formula  method  work function W [eV]  cap work of separation [J m-2]
Rh/Ni1/Co3/Ir2/Cu1 multilayer under −1.5% strain  spin-polarised PBEsol  5.07  5.44
Ir/Co3/Cu1/Ag1 at −1.5% strain  spin-polarised PBEsol  4.63  3.81